LiBeAl3Si33C36 (space group Cm) | r2SCAN | energy above the convex hull of competing phases: 42 meV/atom
Li2Ni4O5 (space group P-3m1) | r2SCAN+U+rVV10 | energy above the convex hull of competing phases: 10 meV/atom
NbPtAl (space group Cmcm) | r2SCAN | energy above the convex hull of competing phases: 37 meV/atom | cohesive energy Ec: 6.00 eV per atom | D(EF): 0.54 per eV per atom
TaNiBiSrO₆ (space group R3, #146) | HSE06 (remark: with spin-orbit coupling) | energy above the convex hull of competing phases: 61 meV/atom
Al₂Os₃Ru₃MgSi₇ (space group P1̄, #2) | r2SCAN+rVV10 | energy above the convex hull of competing phases: -1 meV/atom
La₂₃CmCu₂₃AuBi₃₂ (space group P1, #1) | r2SCAN+rVV10 (remark: with spin-orbit coupling) | energy above the convex hull of competing phases: 32 meV/atom
NbRh4Ga3 (space group P21/m) | r2SCAN | energy above the convex hull of competing phases: 31 meV/atom | D(EF): 0.31 per eV per atom
BiSc2SbO6 (space group R3) | r2SCAN (remark: with spin-orbit coupling) | energy above the convex hull of competing phases: 98 meV/atom
NaLi5Mg2V8B18F2 (space group P3m1) | r2SCAN | energy above the convex hull of competing phases: 27 meV/atom | D(EF): 0.32 per eV per atom
K2SrB3CN2 (space group C2) | r2SCAN+rVV10 | energy above the convex hull of competing phases: 89 meV/atom
MoTeSe (space group P6̄m2, #187) | r2SCAN+rVV10 | energy above the convex hull of competing phases: 32 meV/atom | cohesive energy Ec: 4.23 eV per atom
Nb₂TeBr₃ (space group C2/m, #12) | r2SCAN+D4 (remark: with spin-orbit coupling) | energy above the convex hull of competing phases: 51 meV/atom
Ga₃FeZn₈O₉N₃ (space group P1, #1) | r2SCAN | energy above the convex hull of competing phases: 46 meV/atom | D(EF): 0.07 per eV per atom
GaLa₂N₂ (space group P2₁/m, #11) | r2SCAN | energy above the convex hull of competing phases: 49 meV/atom | D(EF): 0.14 per eV per atom
VMnO₄ (space group I4₁md, #109) | r2SCAN+U | energy above the convex hull of competing phases: 33 meV/atom
Ag₅Pt₇B₂ (space group P31m, #157) | r2SCAN (remark: with spin-orbit coupling) | energy above the convex hull of competing phases: 51 meV/atom
TiBeCs₂S₄ (space group Fddd, #70) | r2SCAN | energy above the convex hull of competing phases: -11 meV/atom
SnAl₆Pb₂Si₆O₂₄ (space group P3̄, #147) | r2SCAN | energy above the convex hull of competing phases: 21 meV/atom
Cd₃Zr₈Mg₂Na₂N₄ (space group P3m1, #156) | r2SCAN | energy above the convex hull of competing phases: 38 meV/atom | D(EF): 0.35 per eV per atom
Ir₂₃Nd₄La₆ (space group C2/m, #12) | r2SCAN | energy above the convex hull of competing phases: 40 meV/atom
LuNaCs₂H₆ (space group Fm3̄m, #225) | r2SCAN | energy above the convex hull of competing phases: 41 meV/atom
IrIn31Sb32 (space group Cm) | r2SCAN+rVV10 | energy above the convex hull of competing phases: 38 meV/atom | D(EF): 0.08 per eV per atom
AuLaO₂ (space group R3̄m, #166) | r2SCAN (remark: with spin-orbit coupling) | energy above the convex hull of competing phases: 75 meV/atom
PtNiW (space group Pmmn, #59) | r2SCAN (remark: with spin-orbit coupling) | energy above the convex hull of competing phases: 52 meV/atom